We ran SevenNet-0 (machine-learned potential) on Al<sub>3</sub>GaZn<sub>2</sub>O<sub>8</sub> (R-3m) and found that its ΔE<sub>f</sub> is -2.44 eV atom⁻¹. When SnZrSr<sub>2</sub>O<sub>6</sub> (Fm-3m) is calculated with SevenNet-l3i5 (machine-learned potential), the ΔE<sub>f</sub> is -2.71 eV atom⁻¹.